Computed values

crystal, symmetry, theory, remark, result
PdCuZn2, Fm-3m, DFT (PBEsol), -, average DOS within approximately ±0.2 eV of the Fermi level 0.304 states/eV per atom; mean magnitude of the group velocity on the Fermi surface 11.25 10⁵ m/s; unscreened plasma energy averaged over polarisation directions 8.948 eV; directionally averaged resistivity–mean free path product 7.093 10⁻¹⁶ Ω m²
HfAuCd2, F-43m, DFT (PBEsol), -, average DOS within approximately ±0.2 eV of the Fermi level 0.380 states/eV per atom; mean magnitude of the group velocity on the Fermi surface 6.433 10⁵ m/s
MgInAl, Imma, DFT (PBEsol), doubtful, average DOS within approximately ±0.2 eV of the Fermi level 0.404 states/eV per atom
Ir2AuZn4, Cmmm, r²SCAN-L, -, average DOS within approximately ±0.2 eV of the Fermi level 0.261 states/eV per atom